Formula; Space group; System; Method; Remark; Result
wurtzite AlN; P63mc; Ga on Al's site, neutral, 1e20 defects/cm³; r2SCAN + T-matrix and Boltzmann transport; this method missed its lab check; "average phonon-defect scattering rate at 2 THz 0.37 ns⁻¹; average phonon-defect scattering rate at 3 THz 2.7 ns⁻¹; average phonon-defect scattering rate at 4 THz 16 ns⁻¹; average phonon-defect scattering rate at 6 THz 200 ns⁻¹; average phonon-defect scattering rate at 8 THz 61 ns⁻¹; average phonon-defect scattering rate at 12 THz 58 ns⁻¹"
3C-SiC; -; H_i, charge -1, defect conc. 1E20 cm-3, w/o free-carrier scattering; HSE06 (partly with r2SCAN force constants) + T-matrix and Boltzmann transport; "the same calculation in r2SCAN missed its lab check on dopants that give free carriers; the defect's scattering is probably a little low"; "average phonon-defect scattering rate at 2 THz 0.064 ns⁻¹; average phonon-defect scattering rate at 3 THz 0.37 ns⁻¹; average phonon-defect scattering rate at 4 THz 1.4 ns⁻¹; average phonon-defect scattering rate at 6 THz 25 ns⁻¹; average phonon-defect scattering rate at 8 THz 130 ns⁻¹; average phonon-defect scattering rate at 12 THz 45 ns⁻¹"
MgO; #225; B_Mg, 1×10²⁰ cm⁻³ neutral defects, each with 1 unpaired electron and boron relaxed off-center; r2SCAN + T-matrix and Boltzmann transport; "this method missed its lab check; leaves out scattering by the defect's spin or reorientation"; "average phonon-defect scattering rate at 2 THz 0.51 ns⁻¹; average phonon-defect scattering rate at 3 THz 2.7 ns⁻¹; average phonon-defect scattering rate at 4 THz 9.3 ns⁻¹; average phonon-defect scattering rate at 6 THz 100 ns⁻¹; average phonon-defect scattering rate at 8 THz 150 ns⁻¹; average phonon-defect scattering rate at 12 THz 190 ns⁻¹"
bixbyite In2O3; Ia-3; K on In's site, S6-symmetric In site, charge -2, no free-carrier scattering, 1e20 defects/cm³; PBEsol (partly with r2SCAN force constants) + T-matrix and Boltzmann transport; "the same calculation in r2SCAN missed its lab check on dopants that give free carriers; the defect's scattering is probably a little low; rough, as an atom is too loosely held to be harmonic"; "average phonon-defect scattering rate at 0.5 THz 0.045 ns⁻¹; average phonon-defect scattering rate at 1 THz 0.60 ns⁻¹; average phonon-defect scattering rate at 1.5 THz 3.0 ns⁻¹; average phonon-defect scattering rate at 2 THz 41 ns⁻¹; average phonon-defect scattering rate at 3 THz 42 ns⁻¹; average phonon-defect scattering rate at 4 THz 39 ns⁻¹"